Formula & Symmetry & System & Theory & Calculated energy gap [eV] \\
\hline
Rb$_4$HCl$_2$Br & P2/m, no. 10 & +1% [100] uniaxial strain, lateral dimensions fixed & GW (G0W0@HSE06) & 6.3 \\
Rb$_2$La$_2$SSe$_3$ & P3m1, no. 156 & - & HSE & 3.1 \\